[HSE06+D3(BJ)] ordered InSe0.25S0.75 (space group Pm, monoclinic): hole mass (harmonic mean over directions) = 0.318 m_e, shear modulus (Hill average) = 18.46 GPa, Young's modulus (Hill average) = 47.10 GPa, highest zone-centre vibration of the computed cell = 322.7 cm⁻¹, energy of mixing from InS and InSe in the R-3m structure = 3.199 meV/atom, Poisson's ratio (Hill average) = 0.276
[PET-OMat-S (machine-learned potential)] Pt9MgAl2 (space group P-3m1, trigonal): volume = 15.2 Å³/atom